Computed values

* SnCd$_{3}$Na$_{2}$O$_{6}$ (space group #12): r²SCAN volume 12.5 Å³ per atom
* Cu$_{49}$TcGe$_{6}$ (space group #25): r²SCAN net magnetic moment 0.00 μB per atom
* Al$_{4}$ScY$_{3}$O$_{12}$ (space group #6): HSE computed band gap 6.56 eV
* scheelite ThGeO$_{4}$, neutral vacancy on the oxygen sublattice, in the oxygen-rich limit: r²SCAN formation energy 4.34 eV
* Co$_{35}$BO$_{36}$ (space group #6): r²SCAN+U (remark: the magnetic order is undecided) largest atomic moment 2.47 μB, magnetisation 0.00 T, size of the spin polarisation at Fermi level 0.00 %, lead of parallel spins over the best other order -55 meV per magnetic atom
* δ-Gd$_{2}$Si$_{2}$O$_{7}$ (space group #62): r²SCAN+rVV10 elongation of the equilibrium shape 1.24, flatness of the equilibrium shape 1.01, share of the equilibrium shape on its main form of face 47 %, mean surface energy of the equilibrium shape 1.30 J/m², formation energy of a 5 nm particle -3.348 eV per atom, sphericity of the equilibrium shape 0.90
* Be$_{5}$Cu$_{3}$PdRh (space group #160): HSE06+D3 computed band gap 0.00 eV
* Ta4PtZn2 (space group Cmmm): r²SCAN density 15.40 g/cm³, energy above competing phases 46 meV/atom, cohesive energy 6.06 eV/atom, states at Fermi level 0.54 per eV per atom
* HfCo$_{2}$Ge (space group #63): r²SCAN formation energy -0.43 eV per atom
* InTaRu$_{2}$ (space group #225): r²SCAN bulk modulus 242 GPa
* Ge3SiO (space group P3), (11-21) surface: r²SCAN (remark: may be polar) surface energy 1.26 J/m²
* Cd$_{2}$SbBr$_{2}$ (space group #4): r²SCAN computed least direct gap 1.61 eV, computed band gap with spin-orbit coupling 1.35 eV